Calculated properties

formula	symmetry	case	functional	remark	result
rhombohedral intermetallic Sc3Rh4Ga	R-3m	neutral Sc vacancy (8-fold site), supercell of 32 atoms	hybrid DFT (HSE06)	-	density of states within about 0.4 eV of the Fermi level 0.245 states/eV per atom
hexagonal La3CuSiS7	P63	Bi at the S position (site 2 of 3), 1 out of 14	DFT (r2SCAN)	-	substitution energy 4.41 eV
kesterite Cu2ZnGeS4	I-4	Si at the Zn position, 1 out of 5	DFT-PBEsol	-	substitution energy 2.24 eV
tetragonal calcium nickel silicide CaNi4Si6	I-42m	-	r2SCAN+rVV10	-	density of states within about 0.4 eV of the Fermi level 0.327 states/eV per atom
tetragonal iron aluminum boride Fe4Al3B2	P4/mmm	-	DFT (r2SCAN)	-	density of states within about 0.4 eV of the Fermi level 0.417 states/eV per atom
tetragonal intermetallic CuGaAl(1 0 1) slab	P4/nmm	slab thickness = 9.9 Å	PET-OMat-S (machine-learned potential)	-	surface energy 1.00 J/m²
VSn2S6	R-3	-	rVV10	-	theoretical band gap 0.00 eV
trigonal intermetallic Zr6AuBi2	P31m	Sc at the Zr position (11-fold site), 1 out of 18	r2SCAN+SOC	doubtful: it includes the strain energy of another functional's geometry	substitution energy -0.19 eV